| Crystal | Symmetry | Case | Functional | Remark | Result |
|---|---|---|---|---|---|
| monoclinic HfO2 | P21/c | S on O's site next to Si on Hf's site | PBE0 | the host may rearrange around S_O–Si_Hf(+8); S_O–Si_Hf(+8) may not be converged; S_O(+8) may not be converged; a level of S_O–Si_Hf may be missing | binding energy of the complex (S_O•••••••• + Si_Hf× ⇌ (S_O-Si_Hf)••••••••, energy cost of separating the pair) 3.43 eV |
| ordered Hf₀.₅Zr₀.₅O₂ | Pc | Mg_Hf-Mg_Hf complex, an ordered alloy | HSE06 | the host may rearrange around Mg_Hf–Mg_Hf(0); the host may rearrange around Mg_Hf(0) | binding energy of the complex (neutral defects, energy cost of separating the pair) 1.95 eV |
| monoclinic zirconium dioxide | P2₁/c | C_O-C_O complex | PBE0 | a level of C_O–C_O may be missing | binding energy of the complex (C_O• + C_O••• ⇌ (C_O-C_O)••••, energy cost of separating the pair) 4.72 eV; binding energy of the complex (C_O• + C_O• ⇌ (C_O-C_O)••, energy cost of separating the pair) 5.92 eV; binding energy of the complex (C_O′′ + C_O••• ⇌ (C_O-C_O)•, energy cost of separating the pair) 5.27 eV; binding energy of the complex (C_O′′ + C_O•• ⇌ (C_O-C_O)×, energy cost of separating the pair) 4.73 eV; binding energy of the complex (C_O′′ + C_O× ⇌ (C_O-C_O)′′, energy cost of separating the pair) 2.45 eV; binding energy of the complex (C_O′′ + C_O′′ ⇌ (C_O-C_O)′′′′, energy cost of separating the pair) -0.91 eV |
| 4H-silicon carbide | P6₃mc | Cᵢ-Cl_C complex | r2SCAN | Cl_C–C_i(0) has rearranged away from the named sites | binding energy of the complex (Cl_C× + Cᵢ× ⇌ (Cl_C-Cᵢ)×, energy cost of separating the pair) 3.66 eV |
| A-type lanthana | - | v_La-Y_La complex | HSE06 | - | binding energy of the complex (Fermi level in the middle of the gap, energy cost of separating the pair) 0.04 eV |
| rutile SnO2 | P42/mnm | Sb on Sn's site next to Zn on Sn's site | HSE06 | - | binding energy of the complex (Sb_Sn• + Zn_Sn• ⇌ (Sb_Sn-Zn_Sn)••, energy cost of separating the pair) -0.21 eV; binding energy of the complex (Sb_Sn• + Zn_Sn× ⇌ (Sb_Sn-Zn_Sn)•, energy cost of separating the pair) 0.22 eV; binding energy of the complex (Sb_Sn• + Zn_Sn′ ⇌ (Sb_Sn-Zn_Sn)×, energy cost of separating the pair) 0.73 eV; binding energy of the complex (Sb_Sn• + Zn_Sn′′ ⇌ (Sb_Sn-Zn_Sn)′, energy cost of separating the pair) 1.01 eV |
| wurtzite gallium(III) nitride | - | v_Ga-Ca_Ga complex | HSE06 | Ca_Ga–v_Ga(-4) may not be converged; Ca_Ga–v_Ga can rearrange into a lower defect | binding energy of the complex (Ca_Ga′ + v_Ga′′′ ⇌ (Ca_Ga-v_Ga)′′′′, energy cost of separating the pair) -0.92 eV |
| alpha-quartz silicon dioxide | - | Cuᵢ-C_O complex | HSE06 | the host may rearrange around C_O–Cu_i(-3); C_O–Cu_i(-3) may not be converged; the host may rearrange around Cu_i(-1) | binding energy of the complex (C_O′′ + Cuᵢ′ ⇌ (C_O-Cuᵢ)′′′, energy cost of separating the pair) 0.15 eV |
| bixbyite In2O3 | Ia-3 | Zn on In's site next to Zr on In's site | r2SCAN | - | binding energy of the complex (Zn_In× + Zr_In• ⇌ (Zn_In-Zr_In)•, energy cost of separating the pair) 0.13 eV; binding energy of the complex (Zn_In′ + Zr_In• ⇌ (Zn_In-Zr_In)×, energy cost of separating the pair) 0.48 eV |
| corundum (aluminum oxide) | - | Cuᵢ-Zn_Al complex | r2SCAN | Zn_Al–Cu_i can rearrange into a lower defect | binding energy of the complex (Zn_Al′ + Cuᵢ•• ⇌ (Zn_Al-Cuᵢ)•, energy cost of separating the pair) 1.23 eV; binding energy of the complex (Zn_Al′ + Cuᵢ• ⇌ (Zn_Al-Cuᵢ)×, energy cost of separating the pair) 0.80 eV |
| beta-gallium(III) oxide | C2/m | v_Ga-S_O complex | PBE0 | S_O–v_Ga(+3) can rearrange into a lower defect; S_O–v_Ga can rearrange into a lower defect; v_Ga(+1) can rearrange into a lower defect; the host may rearrange around v_Ga(+1); v_Ga can rearrange into a lower defect | binding energy of the complex (S_O•• + v_Ga• ⇌ (S_O-v_Ga)•••, energy cost of separating the pair) 6.89 eV |
| diamond cubic Si | Fd-3m | Ge on Si's site next to interstitial Cu | r2SCAN | - | binding energy of the complex (Ge_Si× + Cuᵢ• ⇌ (Ge_Si-Cuᵢ)•, energy cost of separating the pair) -0.01 eV; binding energy of the complex (Ge_Si× + Cuᵢ× ⇌ (Ge_Si-Cuᵢ)×, energy cost of separating the pair) -0.03 eV |